rearranged bare (010)-oriented beta-Ga2O3 surface after adsorbing 14.6 × 10¹⁴ H atoms/cm², surface unit cell of 1.37 nm² / r²SCAN+rVV10 (remark: a rebuilt layer, which a real surface needn't reach) / mean QTAIM (Bader) atomic charge of added H bonded to 1 O: 0.61 e / mean H-O bond length for added H bonded to 1 O: 0.972 Å
Cu in place of one Mo atom 1.2 Å below the Si-terminated hexagonal MoSi2(10-11) surface / BEEF-vdW on rescaled rev-vdW-DF2 geometries (remark: the same calculation in rev-vdW-DF2 missed its lab check on pure metals) / E_f(Cu_Mo) with respect to solid Cu and Mo: 1.97 eV / E_seg (vs. equivalent site 4.6 Å deep, negative when this site is preferred): -0.86 eV
amorphous Si3N4 film surface with NH2 and NH site densities of 4.3 and 4.3 nm⁻², respectively, reaction N-H* + Hf(MeCp)2Me2 → N-Hf(MeCp)2Me* + CH4 (Hf(MeCp)2Me2 = dimethylbis(methylcyclopentadienyl)hafnium), 2.33 nm² surface unit cell / optB88-vdW//r²SCAN+rVV10 (remark: r2SCAN+rVV10 missed its lab check on barriers; its edge-sharing tetrahedra may be unusually reactive; one patch of a glass that a learned potential made; the slab has a lower form) / transition-state energy relative to the adsorbed state: 1.01 eV / transition-state energy referenced to the reactants at infinite separation: 0.01 eV
Si-I, Al interstitial defect (Al_i), total spin moment of 1 μB in the +2 charge state and 0 μB in the +1 charge state / hybrid DFT (HSE06) (remark: such energies were too low in their lab check) / vertical optical emission energy, conduction band to defect, charge +2 before capture: 0.93 eV / vertical electron photoionization energy of the defect in charge state +1: 0.95 eV / vertical emission energy for radiative hole capture at charge state +1: 0.19 eV / vertical photoionisation energy for hole release from charge state +2: 0.21 eV
Rh_i in amorphous HfO2, ensemble mean over amorphous models, lowest-energy site in each / PBEsol on r²SCAN geometries (remark: not checked against measurements; a learned potential made the glass) / trap level Et − Ev (3+/+): 1.17 eV / trap level Et − Ev (+/-): 2.53 eV
clean (2×2)-reconstructed GaN(0001) with gallium adatoms, reaction NH3(g) → NH2* + H* (dissociative adsorption; NH2 goes to the Ga rest atom and H to the Ga adatom) at an adatom and the nearest rest atom (bare Ga and bare Ga), surface cell area 1.05 nm² / RPBE//r²SCAN+rVV10 (remark: not checked against measurements) / ΔE_ads before reaction (negative if bound): -1.03 eV / reaction energy from separated reactants to product: -0.56 eV
N_O in low-density a-InGaZnO4 (4.75 g/cm³), O site originally coordinated by Ga (1.82 Å) and two In (2.15, 2.16 Å), EF at the CBM, referenced to ½N2 and ½O2 / HISS (remark: a learned potential made the glass; not checked against measurements, and a related check on crystals missed; a single hole may be bound too weakly; one site in one model) / formation energy in charge state 0: 4.61 eV
extra Ru atom in amorphous SiOₓ with x = 1.5, q = 0, average of the lowest-energy sites of the cells / PBEsol on r²SCAN geometries (remark: not checked against measurements; the glass is a bond-switching model) / E_sol vs. bulk Ru: 1.40 eV / formation energy with μ_Ru set to the energy of an isolated Ru atom: -6.37 eV
reaction HfHF(g) → HfH(g) + F(g) / ωB97M-V//ωB97X-D3(BJ) (remark: not checked against measurements; spin-contaminated) / bond strength (BDE, 0 K): 6.75 eV
reaction Ir(C2H4)2Cp(g) + 37/4 O2(g) → Ir(s) + C2H4(g) + 7 CO2(g) + 9/2 H2O(g) / CCSD(T) with measured sublimation enthalpies / ΔH(298 K) of reaction: -41.78 eV
monoclinic (P21/c) Hf0.5Zr0.5O2 with Bi on 12.5% of the cation sites and compensating vacancies on 3.12% of the O sites, stress-free, one quasi-random Hf14Zr14Bi4O62 cell / HSE06 on r²SCAN+rVV10 geometries (remark: not checked against measurements) / offset of the highest occupied level from that of the polar Pca2_1 phase, aligned at the anions: 0.16 eV / conduction-band-minimum shift from the polar Pca21 phase's value, anion-aligned: 0.11 eV
α-cristobalite SiO2(101) surface with 4.9 single silanol groups per nm², band of the symmetric C-H stretch of CH3 bonded to Ga (2 modes per cell) at the reacting site after the step O-H* + GaMe3 → O-GaMe2* + CH4, 1.6 nm² supercell / r²SCAN+rVV10 (remark: the product may have lower forms) / bond length averaged over the stretching bonds: 1.093 Å / longitudinal interatomic force constant (Cartesian IFC) of the bond: 30.5 eV/Å²
hydroxylated m-ZrO2(-111) slab with 4.5 bridge-bonded OH per nm² of surface, C atom (bonded to H and 2 C; one of 5 alike) of intact adsorbed aniline, surface coverage 0.75 nm⁻² / r²SCAN ΔSCF on r²SCAN+rVV10 geometries (remark: its lab check passed, but had no case like this; a bond of the surface opens) / C 1s binding energy (referenced to the vacuum level of the adsorbate-free surface, calibrated to one measured line): 289.31 eV
Hf9Ni11 (No. 87), r²SCAN geometry / LAK / ballistic conductance per unit area across the (001) plane: 0.324 ×10¹⁵ S/m² / ballistic conductance per unit area across the (100) plane: 0.322 ×10¹⁵ S/m² / ballistic conductance per unit area across the (110) plane: 0.320 ×10¹⁵ S/m² / ballistic conductance per unit area across the (101) plane: 0.337 ×10¹⁵ S/m² / ballistic conductance per unit area across the (111) plane: 0.336 ×10¹⁵ S/m²
LaAu2Si2 (No. 139), r²SCAN geometry / hybrid DFT (HSE06) / ρλ along the a axis at constant λ: 18.1 ×10⁻¹⁶ Ω m² / ρλ along the c axis at constant λ: 16.2 ×10⁻¹⁶ Ω m² / ρλ (constant λ, from direction-averaged σ): 17.4 ×10⁻¹⁶ Ω m²
initially unpassivated AlN(10-10) with fluorine adsorbed to an areal density of 4.3 atoms/nm², reaction F(g) → F(surface), surface unit cell of 0.93 nm² / HSE06//r²SCAN+rVV10 (remark: not checked against measurements; a rebuilt layer, which a real surface needn't reach) / average ΔE of reaction over the coverage range from zero to the present coverage: -4.89 eV